Computed values

At the r2SCAN+rVV10 level, ScAlO6H6 (R3) shows a mass per unit volume of 2.70 g/cm3, an energy relative to competing phases of 3 meV atom⁻¹ and a cohesive energy per atom of 4.80 eV atom⁻¹. According to r2SCAN+U, UO2Cl2 (I4122) has a mass per unit volume of 2.28 g/cm3 and an energy relative to competing phases of 66 meV atom⁻¹. As measured, UO2Cl2 (Pnma) has a density of 5.43 g/cm³. At the r2SCAN+D4 level, PtHg3O2Br2 (C2/c) shows a mass per unit volume of 10.11 g/cm3 and an energy relative to competing phases of 133 meV atom⁻¹. At the r²SCAN level, Rh2PtO4 (I4_1/amd) shows a mass per unit volume of 9.82 g/cm3, an energy relative to competing phases of 302 meV atom⁻¹ and a cohesive energy per atom of 4.51 eV atom⁻¹. According to r²SCAN, Pd3NaGeP (Imm2) has a mass per unit volume of 7.29 g/cm3, a cohesive energy per atom of 3.98 eV atom⁻¹ and a DOS(EF) of 0.30 per eV per atom. According to r²SCAN, ordered CaSn2.5Ge0.5 (P4/mmm) has a mass per unit volume of 6.07 g/cm3, an energy relative to competing phases of 103 meV atom⁻¹, a cohesive energy per atom of 3.35 eV atom⁻¹ and a DOS(EF) of 0.24 per eV per atom. According to PBE, PtPr (Pnma) has a mass per unit volume of 11.17 g/cm3, an energy relative to competing phases of -99 meV atom⁻¹ and a DOS(EF) of 0.57 per eV per atom. According to r²SCAN, CmNi2GeP (I4mm) has a mass per unit volume of 10.17 g/cm3, an energy relative to competing phases of -5 meV atom⁻¹, a cohesive energy per atom of 4.91 eV atom⁻¹ and a DOS(EF) of 0.41 per eV per atom.